Formula & Space group & Method & Remark & Average altermagnetic spin splitting (HSE06) [eV] \\
\hline
CsCrBr3 & C2/c & a study of an altermagnet's splitting in HSE06 (with r2SCAN+rVV10's k-mesh correction) & - & 0.074 \\
ZnMn₂(BO₃)₂ & P2₁2₁2, no. 18 & a study of an altermagnet's splitting in HSE06 (with r2SCAN's k-mesh correction) & from a coarse k-mesh & 0.074 \\
CsCrBr₂Cl & Pbcn, no. 60 & a study of an altermagnet's splitting in HSE06 (with r2SCAN+rVV10's k-mesh correction) & from a coarse k-mesh & 0.002 \\
CuNi(OH)2F2 & Fdd2 & a study of an altermagnet's splitting in HSE06 (with r2SCAN's k-mesh correction) & from a coarse k-mesh & 0.048 \\
sodium manganese trifluoride & Pnma, no. 62 & a study of an altermagnet's splitting in HSE06 (with r2SCAN+U's k-mesh correction) & - & 0.002 \\
Ni₃O₄ & Cmmm, no. 65 & a test of r2SCAN+U's magnetic order (no splitting calculated) & - & 0.000 \\
Na2CoCl4 & Pnma & a test of r2SCAN+U+rVV10's magnetic order (no splitting calculated) & - & 0.000 \\
Fe(OH)2F & C2 & a study of an altermagnet's splitting in HSE06 (with r2SCAN's k-mesh correction) & - & 0.083 \\
cesium chromium trichloride & C2/c, no. 15 & a test of r2SCAN+U+rVV10's magnetic order (no splitting calculated) & - & 0.000 \\
TlCu(SO₄)(OH) & P2₁/m, no. 11 & a test of r2SCAN+rVV10's magnetic order (no splitting calculated) & - & 0.000 \\
CsCuMnF6 & C2/c & a test of r2SCAN+U's magnetic order (no splitting calculated) & - & 0.000 \\
manganese dioxide & Pbcn, no. 60 & a study of an altermagnet's splitting in HSE06 (with r2SCAN's k-mesh correction) & - & 0.065 \\